1. GdMg$_2$Ru (No. 63): r2SCAN meta-GGA E$_f$ -0.13 eV per atom
2. ThHS (No. 139): r2SCAN+rVV10 E$_f$ -1.39 eV per atom
3. PbFCl-type barium fluoride chloride: r2SCAN meta-GGA E$_f$ -3.64 eV per atom
4. (11$\bar{2}$2)-oriented NaSrAs surface (No. 189): r2SCAN meta-GGA (remark: perhaps lowered by a distortion) surface formation energy 0.73 J m-2
5. MgHf3N (Pm-3m), (221) surface: r2SCAN meta-GGA surface formation energy 1.98 J m-2
6. ilmenite-type zinc metagermanate (No. 148): HSE06 hybrid DFT (remark: or more) smallest HSE06-calculated vertical energy difference between the electron band and the next band near the CB edge 3 eV
7. Dy4Te3S4 (C2/m): HSE06 hybrid DFT (remark: 4f levels left out) calculated band gap E$_g$ 2.12 eV
8. BiRuO$_4$ (No. 14): r2SCAN meta-GGA magnetization M 0.00 μB per atom
9. Sr$_3$ZnNb$_2$O$_9$ (strontium zinc niobate) (No. 164), (0001)-oriented surface: r2SCAN meta-GGA (remark: perhaps lowered by a distortion) surface formation energy 1.13 J m-2
10. (11$\bar{1}$)-oriented Ti$_5$N$_2$ surface (No. 15): r2SCAN meta-GGA vacuum work function 3.37 eV
11. LaAu$_4$In$_2$ (No. 139): r2SCAN meta-GGA shear modulus 29 GPa, Young modulus 80 GPa
12. SnIrSe (No. 61): optB86b-vdW magnetization M 0.00 μB per atom